DFT results

P at the Σ3 (111)[1$\bar{1}$0] STGB in bcc Mo, interstitial solute, 2.91×10¹⁴ atoms/cm² by PBEsol + Landauer transport (remark: the same calculation in r2SCAN missed its lab check on pure metals' clean boundaries; may not be converged) → additional specific resistance due to the solute 0.076 fΩ m², resistance–area product (RA) 0.849 fΩ m², average reflection probability R 51.5 %, ballistic Landauer conductance per unit area 0.6069 ×10¹⁵ S/m²
N at the Σ7 (21$\bar{3}$0) symmetric tilt boundary about [0001] in hcp Ru, interstitial solute, 3.28×10¹⁴ atoms/cm² by r2SCAN + Landauer transport (remark: this method missed its lab check on pure metals' clean boundaries) → additional specific resistance due to the solute 0.124 fΩ m², resistance–area product (RA) 0.700 fΩ m², average reflection probability R 50.6 %, ballistic Landauer conductance per unit area 0.7230 ×10¹⁵ S/m²
Σ3 (111)[1$\bar{1}$0] symmetric tilt grain boundary of CsCl-structured NiAl with substitutional Mn on Al sites, 1.76 solutes per nm² of boundary by LDA + Landauer transport (remark: the same calculation in r2SCAN missed its lab check on pure metals' clean boundaries; what a magnetic solute adds depends strongly on the functional; may not be converged) → additional specific resistance due to the solute 0.154 fΩ m², resistance–area product (RA) 0.832 fΩ m², average reflection probability R 47.4 %, ballistic Landauer conductance per unit area 0.5702 ×10¹⁵ S/m²
cobalt impurity at a Σ13 (510)/[001] symmetric tilt grain boundary in face-centered cubic copper, taking the place of copper atoms, 3.07 solute atoms per square nanometre by r2SCAN + Landauer transport (remark: this method missed its lab check on pure metals' clean boundaries; the functionals differ widely on the added resistance; what a magnetic solute adds depends strongly on the functional; may not be converged) → additional specific resistance due to the solute 0.022 fΩ m², resistance–area product (RA) 0.134 fΩ m², average reflection probability R 13.2 %, ballistic Landauer conductance per unit area 0.9806 ×10¹⁵ S/m²